We ran LAK on r2SCAN geometries on a Zn atom (bonded to 4 O at 1.96 to 1.98 Å) in amorphous In-Ga-Zn oxide (In:Ga:Zn = 3:1:1) (defect-free, quenched sample 5) (remark: such values missed their lab check; a learned potential made the glass) and found that its electric quadrupole interaction constant C_Q(⁶⁷Zn) is 17.3 MHz.
When one Se atom on free-standing monolayer h-BN with a Stone-Wales defect (the relaxed defect's two sides differ, and one is called the upper) is calculated with r2SCAN+rVV10 (remark: bonds of the sheet break open; new bonds form within the sheet; a lower site may be missing; the atom heals the defect; the atom probably desorbs more easily than it passes), the zero-point correction to the barrier to pass through the sheet from where it lands (from above) is 0.02 eV.
We ran ωB97M-V//ωB97X-D3(BJ) on the RuOF$_{3}$ + GeH$_{3}$F abstraction channel of the gas-phase RuOF$_{4}$ + GeH$_{3}$ reaction (remark: this method missed its lab check on transition metals' reaction enthalpies) and found that its heat of reaction ΔH at 298 K is -258.9 kJ mol⁻¹, its reaction Gibbs energy Δ$_{r}$G at 100 °C and 1 bar is -271.9 kJ mol⁻¹, its reaction Gibbs energy Δ$_{r}$G at 200 °C and 1 bar is -275.2 kJ mol⁻¹, its reaction Gibbs energy Δ$_{r}$G at 300 °C and 1 bar is -278.3 kJ mol⁻¹ and its reaction Gibbs energy Δ$_{r}$G at 400 °C and 1 bar is -281.4 kJ mol⁻¹.
We ran HSE06 ΔSCF on r2SCAN geometries on an O atom (neighbours Ga at 1.82 Å (which has 4 O), In at 2.06 Å (6 O), In at 2.20 Å (4 O); 2.41 Å from the defect) at an O vacancy with one H 2.6 Å away (charge -1; as H on metal; the missing O was bonded to 3 In; the metals nearest to the vacant site are In at 1.5 Å, In at 2.0 Å, In at 2.3 Å, Ga at 3.1 Å and Zn at 3.2 Å) in amorphous indium gallium zinc oxide with an atomic ratio of In:Ga:Zn = 2:3:1 (remark: not checked against measurements; a learned potential made the glass; metals trap two of the electrons, and in HSE06 such forms are almost never as stable as charge +1; without the cell's charged background, about 0.2 eV higher per unit of positive charge) and found that its O 1s XPS binding energy shift vs. the mean over O atoms in the defect-free film is -0.76 eV.
When a bilayer of ZrSSe (S-Zr-Se from the bottom) on SnSe2 with its upper layer shifted 1/6 of the cell's long diagonal from AbC CbA stacking (sites lettered from the bottom, anions in capitals, strained to a common lattice, AbC AcB is at 1/3) is calculated with r2SCAN+rVV10 (remark: not checked against measurements), the stacking energy with respect to AbC AcB is 37.16 meV per unit cell, the spacing of the atomic planes bounding the van der Waals gap is 3.447 Å and the electrostatic potential offset between vacuum plateaus (top minus bottom) is -135.3 mV.
We ran r2SCAN-D4//ωB97X-D3(BJ) on the gas-phase insertion Ti(N(CH3)2)2Cl2 + SiF2 → Ti(N(CH3)2)2(SiClF2)Cl (remark: the same calculation in ωB97M-V missed its lab check on transition metals' reaction enthalpies) and found that its heat of reaction ΔH at 298 K is -86.7 kJ mol⁻¹.
We ran r2SCAN+rVV10 on r2SCAN geometries on a single Ni interstitial in amorphous sp² BN (Fermi level at the middle of the band gap) (remark: not checked against measurements; the glass is a bond-switching model) and found that its energetically favoured charge state is 0.00 e.
We ran HSE06 on substitutional yttrium on the zirconium site (Y$_{Zr}$) in ZrHfO$_{4}$ (space group Pc, #7) (polar orthorhombic phase, Hf and Zr in alternate (001) planes, charge 0, spin 1/2, about C1 symmetry, nucleus: Y with 7 O at 2.15 to 2.38 Å, part of the defect, 2.38 Å from the atom with the most spin) (remark: a lower, rearranged state exists; the isotropic part lacks core polarization) and found that its isotropic HFCC of ⁸⁹Y is 1.25 MHz and its anisotropic ⁸⁹Y hyperfine parameter b (A∥ = a + 2b) is -0.54 MHz.